Computed values

MACE-MPA-0 (machine-learned potential) gives Ni4TiPbO8 (F-43m) (on the lattice of Ni4TiGeO8) a lowest optical phonon at the zone centre (negative if imaginary) of 124.9 cm⁻¹.
PET-MAD-S 1.6 (machine-learned potential) gives cubic perovskite BZO ([111] axis strained uniaxially by -2.4%) a lowest optical phonon at the zone centre (negative if imaginary) of 102.5 cm⁻¹.
r2SCAN meta-GGA predicts that AgInAsCl (P3m1) (under biaxial strain of +1% in the (0001) plane) has a lowest optical phonon at the zone centre (negative if imaginary) of 24.76 cm⁻¹.
DFT (PBE) gives nickel disilicide (Fm-3m) ([001] axis strained uniaxially by +1.2%) a lowest optical phonon at the zone centre (negative if imaginary) of 295.2 cm⁻¹.
GFN1-xTB (tight binding) gives WMo$_3$S$_8$ (Pmm2) (remark: doubtful: it relaxed to a cell whose proportions differ from the given one's by over 8%) a lowest optical phonon at the zone centre (negative if imaginary) of 21.71 cm⁻¹.
r2SCAN meta-GGA predicts that BTaO4 (I41/amd) has a lowest optical phonon at the zone centre (negative if imaginary) of 162.1 cm⁻¹, a mean electronic relative permittivity of 4.782, a long-wavelength refractive index (mean over directions) of 2.187 and a birefringence (extraordinary less ordinary index) of 0.005.
MACE-MPA-0+D3(BJ) (machine-learned potential) gives MgPbZrHfO$_6$ (I-4) a lowest optical phonon at the zone centre (negative if imaginary) of -187.2 cm⁻¹.
SevenNet-0 (machine-learned potential) predicts that TaMoW$_2$ (P2/m) has a lowest optical phonon at the zone centre (negative if imaginary) of 74.83 cm⁻¹.
PET-OMat-S (machine-learned potential) gives Cd2HgZnSe4 (Cm) a lowest optical phonon at the zone centre (negative if imaginary) of 26.03 cm⁻¹.
DFT (PBE) predicts that potassium tetrachloroplatinate(II) (P4/mmm) has a lowest optical phonon at the zone centre (negative if imaginary) of 69.00 cm⁻¹.
MACE-MPA-0 (machine-learned potential) predicts that CsSr$_2$AsCl$_2$ (P-6m2) (sheared by +2.25% between the [0001] and [1-100] axes) has a lowest optical phonon at the zone centre (negative if imaginary) of 22.47 cm⁻¹.
SevenNet-0 (machine-learned potential) predicts that YbMg$_2$Bi$_2$ (P-3m1) has a lowest optical phonon at the zone centre (negative if imaginary) of 47.84 cm⁻¹.
DFT (PBEsol) predicts that a 2D form of BiSbSe$_2$Te (biaxial strain ε$_∥$ = +1%) has a lowest optical phonon at the zone centre (negative if imaginary) of 46.81 cm⁻¹.
DFT (PBEsol) predicts that ScAlN$_2$ (P4/mmm) has a lowest optical phonon at the zone centre (negative if imaginary) of 183.2 cm⁻¹.
PET-OMat-S (machine-learned potential) predicts that cubic double perovskite strontium gallium tantalate (+3% biaxial strain in (110), no Poisson relaxation) has a lowest optical phonon at the zone centre (negative if imaginary) of -91.53 cm⁻¹.
DFT (PBE) gives Mg$_2$Cd$_2$Se$_3$Te (Pmm2) a lowest optical phonon at the zone centre (negative if imaginary) of 35.65 cm⁻¹.
rVV10 predicts that graphite (carbon) (P6$_3$/mmc) (under biaxial strain of +2% in the (0001) plane) (remark: doubtful) has a lowest optical phonon at the zone centre (negative if imaginary) of -47.73 cm⁻¹.
r2SCAN+D3(BJ)-ATM gives B1 zinc(II) oxide (under biaxial strain of +0.5% in the (001) plane) a lowest optical phonon at the zone centre (negative if imaginary) of 230.0 cm⁻¹.
Tersoff (force field) predicts that SiGe (Pm) ([001] axis strained uniaxially by -1%) has a lowest optical phonon at the zone centre (negative if imaginary) of 113.9 cm⁻¹.
SevenNet-l3i5 (machine-learned potential) predicts that CoAg (P-6m2) has a lowest optical phonon at the zone centre (negative if imaginary) of 90.72 cm⁻¹.
DFT-LDA gives GaAlSb$_2$ (R3m) a lowest optical phonon at the zone centre (negative if imaginary) of 46.71 cm⁻¹.
r2SCAN+rVV10 gives 3R-MoS2 (R3m) a lowest optical phonon at the zone centre (negative if imaginary) of 287.6 cm⁻¹.
r2SCAN meta-GGA gives BaPbZr$_2$O$_6$ (Pmm2) a lowest optical phonon at the zone centre (negative if imaginary) of 40.52 cm⁻¹, a mean electronic relative permittivity of 4.949 and a long-wavelength refractive index (mean over directions) of 2.224.
PET-OMat-S (machine-learned potential) gives ZrTiNb$_2$Si$_4$ (Pmm2) a lowest optical phonon at the zone centre (negative if imaginary) of -54.10 cm⁻¹.
PET-MAD-S 1.6 (machine-learned potential) predicts that AuScPb$_2$ (Fm-3m) has a lowest optical phonon at the zone centre (negative if imaginary) of 35.43 cm⁻¹.
PET-MAD-S 1.6 (machine-learned potential) predicts that zinc silicon nitride (P3m1) (under biaxial strain of +2% in the (11-20) plane) has a lowest optical phonon at the zone centre (negative if imaginary) of 178.5 cm⁻¹.
PET-OMat-S (machine-learned potential) gives In2Sc5N7 (I-4m2) a lowest optical phonon at the zone centre (negative if imaginary) of 64.98 cm⁻¹.
optB88-vdW gives MoSeTe (P-6m2) a lowest optical phonon at the zone centre (negative if imaginary) of 19.94 cm⁻¹.
PET-OMat-S (machine-learned potential) predicts that KRbInNaCl$_6$ (F-43m) has a lowest optical phonon at the zone centre (negative if imaginary) of -57.38 cm⁻¹.
PET-MAD-S 1.6 (machine-learned potential) predicts that NbW$_2$SiGe$_5$ (Cm) has a lowest optical phonon at the zone centre (negative if imaginary) of 140.7 cm⁻¹.
BLYP gives LiAg$_2$Al (P4/mmm) (under biaxial strain of +1% in the (001) plane) a lowest optical phonon at the zone centre (negative if imaginary) of 60.85 cm⁻¹.
DFT-LDA gives Ga$_2$AlP$_3$ (P3m1) a lowest optical phonon at the zone centre (negative if imaginary) of 74.33 cm⁻¹ and a mean electronic relative permittivity of 9.817.